DFT results

## monoclinic Co5Cr (space group Cm), (010) surface plane, film thickness 6.2 Å
optB88-vdW results
remark: doubtful: the cells may be in different spin or electronic states, so their differences needn't come from the stated change
workfunction: 4.3 eV

## Ru4Ni (space group Immm), (010) surface, 7.4 Å film
r2SCAN meta-GGA results
workfunction: 5.0 eV

## monoclinic Mo2AsS2 (space group P21/m), (010) surface plane, film thickness 9.5 Å
r2SCAN+rVV10 results
workfunction: 4.6 eV

## monoclinic Au3SrSi2 (space group C2/m), (100) surface plane, film thickness 21.9 Å
DFT (PBEsol) results
workfunction: 3.8 eV

## tetragonal Ni2TmP2 (space group I4/mmm), (100) surface plane, film thickness 3.8 Å
PBEsol+U results
workfunction: 3.8 eV

## tetragonal InAg2Y3 (space group P4/mmm), (101) surface plane, film thickness 13.7 Å
HSE06 hybrid DFT results
workfunction: 3.4 eV

## tetragonal GaPtNb6 (space group I4/mmm), (100) surface plane, film thickness 11.9 Å
DFT (PBEsol) results
workfunction: 4.7 eV

## tetragonal ZnZrSc2 (space group P4/mmm), (110) surface plane, film thickness 9.0 Å
HISS results
workfunction: 3.4 eV

## AgAu2SrGe, slab model of the (010) surface, approximately 9 Å in thickness, {100}-oriented in the parent tetragonal frame, tin in place of the outermost germanium
SOGGA results
workfunction: 3.6 eV

## orthorhombic GaY2Te (space group Cmcm), (001) surface plane, film thickness 10.3 Å
DFT (PBEsol) results
workfunction: 3.1 eV

## hexagonal SnPd2Sc (space group P63/mmc), (10-10) surface plane, film thickness 11.6 Å
HSE06 hybrid DFT results
workfunction: 3.8 eV

## orthorhombic AgBa (space group Pnma), (010) surface plane, film thickness 9.7 Å
SOGGA results
workfunction: 2.5 eV

## AlAu5, slab model of the (10-10) surface, film thickness ca. 13 Å, Miller–Bravais indices {11-20} in the hexagonal parent, Ag substitution at the outermost Au positions
r2SCAN meta-GGA results
workfunction: 4.3 eV

## Ti2MoCu (space group Fm-3m), (110) surface, 6.5 Å film
HSE06 hybrid DFT results
workfunction: 4.4 eV

## RuBiAs (space group P21/c), (010) surface, 9.7 Å film
rev-vdW-DF2 results
workfunction: 4.6 eV

## Zr2Sn, (100) film, about 8 Å thick, with Ge for the outermost Sn
WC results
workfunction: 3.2 eV